cubic GeTe in No. 216 by AM05 (remark: doubtful: it includes the strain energy of another functional's geometry) => relative total energy (R3m phase taken as zero) 279.3 meV atom⁻¹
wurtzite SiC by PW91 => relative total energy (R3m phase taken as zero) 4.68 meV atom⁻¹
CdZnS2 in P-4m2 by LDA+U => relative total energy (R3m phase taken as zero) -14.79 meV atom⁻¹
2H-TaSe₂ in No. 194 by PET-MAD-S 1.6 (machine-learned potential) (remark: doubtful: it includes the strain energy of another functional's geometry) => relative total energy (R3m phase taken as zero) 0.96 meV atom⁻¹